Simulation summary

[optB88-vdW] Ca2Pd2In in Immm: DOS near E_F (about ±0.2 eV) = 0.579 states/eV per atom
[PBEsol] MoWAl in Fmm2, at the lattice parameters of TiWAl: DOS near E_F (about ±0.2 eV) = 0.734 states/eV per atom
[SCAN+rVV10] MoPt2-type WPt2, uniaxial [100] strain of -1.5%: DOS near E_F (about ±0.2 eV) = 0.479 states/eV per atom, Fermi-surface average of v_F = 6.516 10⁵ m/s, E(ε) − E(0) = 4.986 meV/atom, σ (uniaxial, tension positive) = -7.728 GPa
[HISS] TiRuCN in Pmm2: DOS near E_F (about ±0.2 eV) = 0.347 states/eV per atom, Fermi-surface average of v_F = 2.828 10⁵ m/s